Formula; Symmetry; Method; Result
RbZr2(AsO4)3; R-3c; DFT (r2SCAN); "effective hole mass parallel to the ab plane 2.5 m_0; m*h,∥c 7.1 m_0"
Ti2Pd2AlSb (titanium palladium aluminum antimonide); I-42d, tetragonal; DFT (r2SCAN); "effective hole mass parallel to the ab plane 1.9 m_0; m*h,∥c 2.2 m_0"
LiNiF4 (lithium nickel fluoride); P2_1/c, monoclinic; r2SCAN+U; "hole mass 11° off the c-axis 1.6 m_0; hole effective mass along [010] 3.8 m_0; effective hole mass along a direction tilted 11° from the normal to the b–c plane 5.7 m_0"
Mn2K3Br3Cl4; Immm, orthorhombic; r2SCAN+U+rVV10; "hole effective mass along [010] 2.9 m_0; m*h,∥c 5.8 m_0; mh* along a 22 m_0"
niobium nitride; I4_1md, tetragonal; DFT (r2SCAN); "effective hole mass parallel to the ab plane 0.71 m_0; m*h,∥c 2.3 m_0"
Sr4AsSe2Cl; I4/mmm, tetragonal; r2SCAN+rVV10; "effective hole mass parallel to the ab plane 0.52 m_0; m*h,∥c 1.1 m_0"
K2MgMnCl6 (potassium magnesium manganese chloride); R-3m, rhombohedral; r2SCAN+U+rVV10; effective hole mass parallel to the ab plane 2.1 m_0
LiCrVO4; Imma; r2SCAN+U; "hole effective mass along [010] 5.0 m_0; mh* along a 8.1 m_0; m*h,∥c 16 m_0"